First-principles data

When Lu$_4$O$_4$HF$_3$ (Pm) is calculated with SevenNet-l3i5 (machine-learned potential), the G$_H$ is 60.96 GPa, the Hill-averaged Young's modulus is 159.4 GPa, the highest Gamma-point phonon wavenumber of the calculated cell is 1046 1/cm, the mixing enthalpy with respect to R$\bar{3}$m LuOH and R$\bar{3}$m LuOF is 25.73 meV atom⁻¹, the Voigt-Reuss-Hill Poisson ratio ν$_{VRH}$ is 0.307 and the polycrystalline longitudinal sound velocity is 4.877 km s⁻¹.
We ran PBEsol on SrGaAlTe$_4$ (P4/nbm) (remark: without LO-TO splitting) and found that its top zone-centre optical mode is 330 1/cm.
When stannite Cu2HgGeTe4 (I-42m) is calculated with PET-OMat-S+D3(BJ) (machine-learned potential) (remark: without LO-TO splitting), the top zone-centre optical mode is 227 1/cm.
When BaAuZnGe$_2$ (I4mm) is calculated with PBEsol, the mean atomic volume is 21.8 Å³ per atom.
When Ba$_2$CaO$_3$ (Immm) is calculated with rigid-ion Morse (force field), the mean atomic volume is 18.2 Å³ per atom.
We ran EV93 on Pb2SnSTe2 (P-3m1) and found that its electron effective mass is 0.16 m₀.
We ran r²SCAN on Rh$_3$Zn (P6$_3$/mmc) (on the lattice of Cu3Zn) and found that its basal-plane ρ$_e$-ph at 300 K is 15.11 uOhm cm, its c-axis ρ$_e$-ph at 300 K is 29.55 uOhm cm, its dimensionless electron–phonon coupling λ$_{el}$-ph is 0.374 and its electron mean free path at 300 K is 5.705 nm.
When Co$_2$CuAl (Fm$\bar{3}$m) (on the lattice of Rh2CuAl) is calculated with r²SCAN-L, the density of electronic states g(E) within roughly 0.2 eV on either side of the Fermi level is 1.335 states/eV per atom, the mean Fermi velocity ⟨v$_F$⟩ is 2.416 10⁵ m/s, the spin polarisation in the vicinity of the Fermi level is -64.45 % and the highest spin moment of any atom is 1.224 μB.
When RbAlTe2 (I4/mcm) is calculated with r²SCAN, the mean atomic volume is 34.9 Å³ per atom.
We ran PBEsol on LuYPd$_4$Al$_2$ (P$\bar{6}$m2) (remark: without LO-TO splitting) and found that its top zone-centre optical mode is 296 1/cm.
When Ba2AuN (R-3m, rhombohedral) is calculated with HSE06, the mean atomic volume is 28.5 Å³ per atom.
We ran optB86b-vdW on BaPt$_4$In (F$\bar{4}$3m) and found that its mean atomic volume is 19.7 Å³ per atom.
We ran optB88-vdW on Pb4CdS3Se2 (I4mm) and found that its mean atomic volume is 28.0 Å³ per atom.
When 1T-ZrTe$_2$ (P$\bar{3}$m1) (+1% uniaxial strain along [11-20]) is calculated with LDA, the density of electronic states g(E) within roughly 0.2 eV on either side of the Fermi level is 0.315 states/eV per atom, the mean Fermi velocity ⟨v$_F$⟩ is 4.309 10⁵ m/s, the E$_{strained}$ − E$_{unstrained}$ is 0.651 meV atom⁻¹ and the tension-positive uniaxial stress is 0.721 GPa.
When Pt$_4$TeS$_3$Se$_4$ (Cm) is calculated with rVV10, the E$_f$ is -0.38 eV atom⁻¹.
We ran r²SCAN on Be$_2$CdZnSe$_4$ (Amm2) and found that its calculated band gap E$_g$ is 2.37 eV.
When Hf$_2$ZrGa$_3$ (Cmmm) (+1.5% biaxial strain in the (001) plane) is calculated with PBEsol, the mean atomic volume is 18.1 Å³ per atom.
We ran PET-OMAD-S (machine-learned potential) on Au$_2$ZnSnSeTe$_3$ (Cm) and found that its mean atomic volume is 29.6 Å³ per atom.
When ordered ZnS$_{0.6}$Se$_{0.4}$ (R$\bar{3}$m) is calculated with PET-MAD-S 1.6 (machine-learned potential), the lowest zone-centre optic mode frequency (negative when imaginary) is -66.20 1/cm.
When ordered Ge$_{0.25}$Si$_{0.75}$ (P2/m) (-0.5% biaxial strain in the (010) plane) is calculated with PBEsol, the mean atomic volume is 20.5 Å³ per atom.
We ran r²SCAN on Pb$_2$SnSe$_2$Te (P$\bar{3}$m1) (+1.5% biaxial strain in the (10-10) plane) and found that its lowest zone-centre optic mode frequency (negative when imaginary) is -52.43 1/cm.
We ran HSE06 on BaZnS$_2$ (R$\bar{3}$m) and found that its calculated band gap E$_g$ is 3.74 eV.
We ran Hartree-Fock+SOC on AgLiHgSiS4 (I-4) and found that its G$_H$ is 20.88 GPa, its Hill-averaged Young's modulus is 54.20 GPa, its c$_{11}$ is 71.36 GPa, its c$_{12}$ is 43.10 GPa and its c$_{13}$ is 30.87 GPa.
We ran PBEsol on Al$_2$BAs$_3$ (P3m1) (+1% uniaxial strain along [0001], other dimensions held) and found that its E$_{strained}$ − E$_{unstrained}$ is 1.146 meV atom⁻¹ and its tension-positive uniaxial stress is 1.889 GPa.
We ran PBEsol on ZnIn2SnO6 (R3) and found that its incompressibility is 159 GPa.
When TaNbCuAl3 (R3m) (+1% uniaxial strain along [1-100]) is calculated with HISS, the E$_{strained}$ − E$_{unstrained}$ is 1.467 meV atom⁻¹ and the tension-positive uniaxial stress is 3.122 GPa.
We ran r²SCAN on CrWCu$_2$Al$_2$ (P4mm) and found that its density of electronic states g(E) within roughly 0.4 eV on either side of the Fermi level is 0.396 states/eV per atom, its highest Gamma-point phonon wavenumber of the calculated cell is 334.9 1/cm and its mixing enthalpy with respect to P4/nmm CrCuAl and P4/nmm WCuAl is -3.321 meV atom⁻¹.
We ran PET-OMAD-S (machine-learned potential) on LiCo$_2$Ge (Fm$\bar{3}$m) and found that its polycrystalline longitudinal sound velocity is 6.171 km s⁻¹, its speed of sound (shear waves, polycrystal) is 3.565 km s⁻¹ and its Debye temperature from elastic constants is 537.8 K.
We ran HSE06 on hexagonal close-packed Al (remark: doubtful: the k-mesh, or the interpolation on it, may be too coarse) and found that its density of electronic states g(E) within roughly 0.2 eV on either side of the Fermi level is 0.372 states/eV per atom.
When AlIn$_3$P$_3$Sb (Pm) (-1.2% uniaxial strain along [100]) is calculated with PBEsol, the E$_{strained}$ − E$_{unstrained}$ is 0.635 meV atom⁻¹ and the tension-positive uniaxial stress is -0.641 GPa.
We ran PBEsol on Cs$_2$K$_2$Mg$_4$SbAs$_3$ (I4mm) (-1.5% biaxial strain in the (001) plane) and found that its mean atomic volume is 29.6 Å³ per atom.
We ran PBEsol on Mg$_3$Sc$_4$Ta (P4/mmm) and found that its E$_f$ is 0.03 eV atom⁻¹.